HSE12s predicts that the (11-20) surface of ZnMoF6 (space group R-3, #148) (7.8 Å film) (remark: doubtful: the result may owe much to the strain of another method's geometry) has a calculated band gap Eg of 0.18 eV.
TM predicts that the (10-10) surface of HfNiAuAl (space group P-3m1, #164) (3.7 Å film) has a density of electronic states g(E) within roughly 0.2 eV on either side of the Fermi level of 0.810 states/eV per atom.